Calculated properties

[r2SCAN] AgSc2La in P4mm, #99: ρλ along the worst axis = 55.3 ×10⁻¹⁶ Ω m², degree of transport spin polarisation = -1 %